{"compound": "Al(C2H5)3I* + TiI3* -> Al(C2H5)2I* + Ti(C2H5)I3* on Al-terminated Al3Ti (110)", "method": "RPBE//rev-vdW-DF2", "remark": "the barrier may be too low, as DFT didn't follow the whole path", "activation energy E_a (reference: reactants adsorbed separately) [eV]": 0.88}
{"compound": "gas-phase reaction NH3 + SiH(NH2)3 → H2 + Si(NH2)4", "system": "second reactant: a molecular model of a hydride on nitride; surface modeled: silicon nitride", "method": "PBE0-D3(BJ)//ωB97X-D3(BJ)", "remark": "not checked against measurements", "heat of reaction ΔH at 298 K [kJ mol⁻¹]": -59.1}
{"compound": "transition state of the gas-phase silylation Ru(EtCp)(dmpd) + SiH4 → Ru(EtCp)(SiH3) + Hdmpd", "system": "singlet path; Hdmpd: 2,4-dimethyl-1,3-pentadiene, dmpd: 2,4-dimethylpentadienyl", "method": "ωB97X-D3(BJ)", "length of the forming H–C bond [Å]": 1.56, "Mayer bond order between the bond-forming H and C atoms": 0.35}
{"compound": "amorphous indium gallium zinc oxide with an atomic ratio of In:Ga:Zn = 1:3:6", "system": "Zn atom (bonded to 4 O; 2.79 Å from the defect) at interstitial H (charge -1; as H on metal; nearest metals Zn at 1.7 Å, In at 1.9 Å, Zn at 2.8 Å, Zn at 2.9 Å and Zn at 3.2 Å)", "method": "r²SCAN", "remark": "such values missed their lab check; a learned potential made the glass; usually not the lowest form at this charge", "⁶⁷Zn quadrupole coupling C_Q (eQV_zz/h) [MHz]": -18.8, "asymmetry η_Q of the quadrupole coupling tensor": 0.50}
{"compound": "displacement of one H2O from aqueous [In(H2O)6]³⁺ by F⁻ to form [InF(H2O)5]²⁺", "method": "PBE0-D3(BJ)/SMD//B3LYP-D4 with 12 explicit outer waters", "remark": "the same calculation in ωB97M-V/SMD missed its lab check; the method's mean absolute error on like measurements is 2.2 log units", "common logarithm of the equilibrium binding constant at 25 °C": 4.9}
{"compound": "single In atom inserted into the a-Si:H network at 10 at.% H", "system": "Fermi level at mid-gap", "method": "DD-PBE0 on r2SCAN geometries", "remark": "not checked against measurements; a learned potential made the glass; the cell was lower at charge 0, which isn't counted", "stable charge state q [e]": 1}
{"compound": "a vacancy of Pd in free-standing monolayer PdS2 (pentagonal)", "method": "HSE06", "remark": "such values missed their lab check", "(+/0) defect level above the top of the valence band [eV]": -0.05, "(+/0) defect level below the bottom of the conduction band [eV]": 2.24, "absolute (+1/0) transition level (vacuum level = 0) [eV]": -6.25, "(0/-) defect level above the top of the valence band [eV]": 1.23, "(0/-) defect level below the bottom of the conduction band [eV]": 0.96, "absolute (0/-1) transition level (vacuum level = 0) [eV]": -4.98}
{"compound": "zinc-blende Si0.5Ge0.5", "system": "Pt at the Si position, an ordered alloy, net spin 1 μB at charge -1 and 0 μB at charge -2", "method": "r²SCAN", "remark": "the same atoms are lower as another defect; the spin is unsure; one charge would lose its carrier to a band; the carrier changes its orbital on the way; such barriers missed their lab check, and real ones can be far lower", "Marcus activation energy for electron capture by the defect in charge state -1 [eV]": 0.13, "Marcus activation energy for hole capture by the defect in charge state -2 [eV]": 1.98}
{"compound": "H3O⁺-mediated Sn–O bond hydrolysis in Sn(OH)3–OSn(OH)3 (SnO2 cluster model) in aqueous solution", "system": "1 further explicit water, etchant at 1 mol/L, hydrolysis", "method": "PBE0-D3(BJ)/SMD//B3LYP-D4", "remark": "this method missed its lab check; includes the metal's uptake of water; the metal may hold too few waters; with so few waters the separated reactants lie too high, so the etchant seems too reactive; forms with a further bridge, which can be much lower, were left out", "ΔG of the reactant complex vs. separated reactants (25 °C) [kJ mol⁻¹]": -40.3, "ΔG(separated reactants → TS) at 25 °C for Sn–O rupture [kJ mol⁻¹]": -8.1, "free energy of the product complex with respect to the isolated reactants at 25 °C [kJ mol⁻¹]": -13.1}
{"compound": "4H-silicon carbide", "system": "interstitial B atom, net spin 1 μB at charge 0 and 0 μB at charge -1", "method": "DD-r2SCAN", "remark": "one charge is never the lowest (negative U)", "(0/-) defect level above the top of the valence band [eV]": 2.47, "(0/-) defect level below the bottom of the conduction band [eV]": 1.04}
{"compound": "gas-phase dissociative electron attachment e⁻ + LiCp → Li⁻ + Cp", "method": "ωB97M-V//ωB97X-D3(BJ)", "remark": "not checked against measurements", "thermochemical threshold E_th(0 K) [eV]": 3.23}
{"compound": "aqueous conversion of [Zn(C2H7O7P2)(H2O)4]⁺ (octahedral, singlet, ligand bound by 2 phosphoryl O, protonated at alcohol O and phosphoryl O ×3) to [Zn(C2H7O7P2)(H2O)5]⁺ (octahedral, singlet, ligand bound by 1 phosphoryl O, protonated at alcohol O and phosphoryl O ×3)", "system": "balanced by liquid water; ligand, in any protonation state: 1-hydroxyethane-1,1-diphosphonate", "method": "r2SCAN-D4/SMD//B3LYP-D4 with no outer waters", "remark": "not checked against measurements", "standard ΔG at 25 °C [kJ mol⁻¹]": 0.7}
{"compound": "Si36N22C28H54 model of a-SiCN:H at 39 at% H", "system": "reaction Si-H + H2S → Si-SH + H2 of one molecule with one Si-H bond, at one 1.5 Å bond picked as typical, with the attacked Si bonded to 1 H, 1 N and 2 C, and the leaving H to 1 Si, in the product", "method": "r2SCAN+rVV10", "remark": "the glass is a bond-switching model", "attacked-Si Bader charge [e]": 2.76, "Bader effective charge of the S atom originating from the molecule [e]": -0.69}
{"compound": "InGaZnO4 in the amorphous phase", "system": "O atom (bonded to 2 Ga and 2 Zn; to 2 Ga and 1 Zn without the defect; 3.10 Å from the defect) at an O vacancy holding two H (charge +2; as one H on metal and a hydroxyl; the missing O was bonded to 1 In, 1 Ga and 1 Zn; nearest metals Zn at 1.9 Å, Ga at 2.0 Å, In at 2.5 Å, Ga at 2.7 Å and Ga at 3.1 Å)", "method": "HSE06 on r2SCAN geometries", "remark": "such values missed their lab check; a learned potential made the glass", "nuclear quadrupole coupling constant C_Q of ¹⁷O [MHz]": 2.26}
{"compound": "cubic boron arsenide", "system": "Ru at the B position, charge +1, no free-carrier scattering, 1e20 defects/cm³", "method": "PBEsol (partly with r2SCAN force constants) + T-matrix and Boltzmann transport", "remark": "the same calculation in r2SCAN missed its lab check on dopants that give free carriers; from a small supercell, whose images affect the defect strongly", "average phonon-defect scattering rate at 1.5 THz [ns⁻¹]": 0.82, "average phonon-defect scattering rate at 2 THz [ns⁻¹]": 4.9, "average phonon-defect scattering rate at 3 THz [ns⁻¹]": 240, "average phonon-defect scattering rate at 4 THz [ns⁻¹]": 58, "average phonon-defect scattering rate at 6 THz [ns⁻¹]": 52, "average phonon-defect scattering rate at 8 THz [ns⁻¹]": 26}
{"compound": "bixbyite indium oxide", "space_group": "Ia-3", "system": "interstitial Li atom", "method": "HSE06 + a hydrogenic model with r2SCAN's band mass", "remark": "a lower state may be missing; the host's gap may be too narrow; this method missed its lab check", "(+/0) defect level above the top of the valence band [eV]": 2.58, "(+/0) defect level below the bottom of the conduction band [eV]": 0.03}
{"compound": "amorphous In-Ga-Zn oxide (In:Ga:Zn = 2:1:1)", "system": "O atom (neighbours Ga at 1.86 Å (which has 4 O), Ga at 1.94 Å (5 O), Ga at 2.13 Å (5 O), Zn at 2.17 Å (5 O); 3.79 Å from the defect) at an O vacancy holding one H (charge +1; as H on metal; the missing O was bonded to 1 In, 1 Ga and 2 Zn; nearest metals In at 1.9 Å, Zn at 2.0 Å, Zn at 2.1 Å, Ga at 2.2 Å and Ga at 3.6 Å)", "method": "HSE06 on r2SCAN geometries", "remark": "such values missed their lab check; a learned potential made the glass", "nuclear quadrupole coupling constant C_Q of ¹⁷O [MHz]": 3.90, "asymmetry η_Q of the quadrupole coupling tensor": 0.30}
{"compound": "copper substituting for aluminum at the (211) twin boundary in θ-CuAl2", "system": "most stable site, one antisite atom per 0.74 nm²", "method": "r²SCAN", "nearest-neighbour Cu-Al distance of the antisite atom [Å]": 2.45, "nearest-neighbor Cu-Cu separation around the Cu antisite [Å]": 2.48, "Bader atomic charge, Cu antisite atom [e]": -0.89, "Voronoi polyhedron volume, Cu antisite [Å^3]": 14.4}
{"compound": "the reaction Co(tmeda)Cl2* + AlCl2* → Co(tmeda)Cl* + AlCl3* on Al/Co-terminated CoAl(110)", "system": "tmeda: tetramethylethylenediamine", "method": "rev-vdW-DF2", "remark": "this method puts whole depositions too far uphill", "reaction energy with each species adsorbed separately [eV]": -0.57}
{"compound": "pristine (100) surface of TiN", "system": "reaction [C4H3S]* + Ru(tmm)(CO)3 → [C4H3S]Ru(tmm)(CO)2* + CO (Ru(tmm)(CO)3 = tricarbonyl(trimethylenemethane)ruthenium) at a full inhibitor layer of thiophene (bound by thiophene → C4H3S* + ½ H2; 3.9 per nm²), less one molecule per cell,, 1.78 nm² cell", "method": "r2SCAN+rVV10", "remark": "an unconfirmed saddle", "q_Bader of the reacting S atom at the transition state [e]": 0.08, "q_Bader of the reacting Ru atom at the transition state [e]": 0.86, "q_Bader of the reacting C atom at the transition state [e]": 1.13}
{"compound": "hydrogenated amorphous silicon carbide (SiC:H) with 42% H (modelled as Si40C44H60)", "system": "reaction Si-H + HCl → Si-Cl + H2 of one molecule with one Si-H bond, at one 1.49 Å bond picked for a low transition state, with the attacked Si bonded to 1 H and 3 C, and the leaving H to 1 Si", "method": "rev-vdW-DF2 on r2SCAN+rVV10 geometries", "remark": "not checked against measurements; the glass is a bond-switching model", "relative energy ΔE of the reactant complex (free gas + empty glass = 0) [eV]": -0.12}
{"compound": "gas-phase EI fragmentation IrH2 + e⁻ → [IrH]⁺ + H + 2e⁻", "method": "ωB97M-V//ωB97X-D3(BJ)", "remark": "not checked against measurements", "thermochemical threshold E_th(0 K) [eV]": 11.83}
{"compound": "Si32P4O74 supercell representing PSG with Si/P = 8", "system": "reaction Si-O + H2O → Si-OH + H-O of one molecule with one Si-O bond, at one 1.6 Å bond picked as typical, with the attacked Si bonded to 4 O, and the leaving O to 2 Si at an angle of 161° to the bond, with the molecule beside it, before it reacts", "method": "r2SCAN+rVV10", "remark": "the glass is a bond-switching model", "attacked-Si Bader charge [e]": 3.28, "atoms-in-molecules (AIM) net charge of the leaving oxygen [e]": -1.63, "Bader effective charge of the O atom originating from the molecule [e]": -1.25, "Bader charge of the transferred hydrogen [e]": 0.62}
{"compound": "Cu native-oxide surrogate, Cu2O(100) with 5.6 bridging OH per square nanometer", "system": "reaction O-H* + MoCl5 → O-MoCl4* + HCl at a full inhibitor layer of ethanol (bound by EtOH + OH* → C2H5O* + H2O; 5.6 per nm²), less one molecule per cell,, 1.43 nm² cell", "method": "r2SCAN+rVV10", "remark": "an unconfirmed saddle", "q_Bader of the reacting O atom at the transition state [e]": -1.13, "q_Bader of the reacting H atom at the transition state [e]": 0.37, "q_Bader of the reacting Mo atom at the transition state [e]": 1.96, "q_Bader of the reacting Cl atom at the transition state [e]": -0.35}
{"compound": "gaseous AlO(OH)", "system": "name: hydroxooxoaluminium", "method": "ωB97X-D3(BJ)", "harmonic wave number ν̃ of vibration 1 of 6 in order of increasing energy [1/cm]": 214, "harmonic wave number ν̃ of vibration 2 of 6 in order of increasing energy [1/cm]": 227, "harmonic wave number ν̃ of vibration 3 of 6 in order of increasing energy [1/cm]": 463, "harmonic wave number ν̃ of vibration 4 of 6 in order of increasing energy [1/cm]": 790, "harmonic wave number ν̃ of vibration 5 of 6 in order of increasing energy [1/cm]": 1201, "harmonic wave number ν̃ of vibration 6 of 6 in order of increasing energy [1/cm]": 3998}
{"compound": "bare W(110) surface", "system": "reaction [C4H10O3P]* + Mo(CO)6 → [C4H10O3P]Mo(CO)5* + CO at a full inhibitor layer of butylphosphonic acid (bound by BuPO3H2 → PC4H10O3* + ½ H2; 5.4 per nm²), less one molecule per cell,, 1.48 nm² cell, gas at 10 Pa", "method": "transition-state theory on optB88-vdW//r2SCAN+rVV10", "remark": "not checked against measurements; a higher saddle may lie on the way; from a constrained structure, not a true saddle; the reference layer relaxed to a lower form; the separated products may be too high; with estimated vibrations", "lg(r_net / s⁻¹) per site, competing pathways excluded, T = 150 °C": -17.0, "lg(r_net / s⁻¹) per site, competing pathways excluded, T = 250 °C": -14.2, "lg(r_net / s⁻¹) per site, competing pathways excluded, T = 350 °C": -12.2}
{"compound": "amorphous indium gallium zinc oxide with an atomic ratio of In:Ga:Zn = 3:1:2", "system": "O atom (neighbours Ga at 1.85 Å (which has 4 O), In at 2.08 Å (5 O), In at 2.10 Å (6 O); 2.51 Å from the defect) at interstitial H (charge -1; as H on metal; nearest metals In at 1.8 Å, In at 2.1 Å, Zn at 2.6 Å, Ga at 3.1 Å and In at 3.2 Å)", "method": "r2SCAN ΔSCF", "remark": "not checked against measurements; a learned potential made the glass; usually not the lowest form at this charge; without the cell's charged background, about 0.2 eV higher per unit of positive charge", "E_B(O 1s) − ⟨E_B(O 1s, defect-free film)⟩ [eV]": -0.24}
{"compound": "dissociation of adsorbed SiClF2 into SiClF* and F* on Si-terminated t-WSi2(112) (tetragonal)", "method": "optB88-vdW//rev-vdW-DF2", "remark": "not checked against measurements", "reaction energy with each species adsorbed separately [eV]": -0.11}
{"compound": "gas-phase dissociative ionization e⁻ + MoMeF3 → MoF3 + CH3⁺ + 2 e⁻", "method": "B2GP-PLYP-D3(BJ)//ωB97X-D3(BJ)", "remark": "not checked against measurements", "thermochemical threshold E_th(0 K) [eV]": 12.04}
{"compound": "half-Heusler PtMgSb", "system": "averaged over orientations, single crystal with fully diffuse surfaces", "method": "PBEsol + a Boltzmann size-effect model", "remark": "not checked against measurements; its bulk resistivity comes from a calculation that missed its lab check", "resistivity at 295 K for a film thickness of 5 nm [uOhm cm]": 22.8, "resistivity at 295 K for a film thickness of 10 nm [uOhm cm]": 17.4, "resistivity at 295 K for a film thickness of 20 nm [uOhm cm]": 14.5, "resistivity at 295 K for a film thickness of 50 nm [uOhm cm]": 12.8}
{"compound": "ion-pair production in the gas phase (e + TaClBr4 → TaClBr3⁺ + Br⁻ + e)", "method": "ωB97M-V//ωB97X-D3(BJ)", "remark": "not checked against measurements", "thermochemical threshold E_th(0 K) [eV]": 6.53}
{"compound": "amorphous Si3N4 with 4.3 × 10¹⁴ F/cm² and 4.3 × 10¹⁴ NH/cm²", "system": "reaction F* + Hf(NMe2)4 → NMe2* + HfF(NMe2)3 (Hf(NMe2)4 = tetrakis(dimethylamido)hafnium), 1.16 nm² cell", "method": "optB88-vdW//r2SCAN+rVV10", "remark": "r2SCAN+rVV10 missed its lab check on barriers; its edge-sharing tetrahedra may be unusually reactive; one patch of a glass that a learned potential made; the slab has a lower form", "energy barrier with respect to the adsorbed state [eV]": 0.99, "E_TS − E(separated reactants) [eV]": -0.50}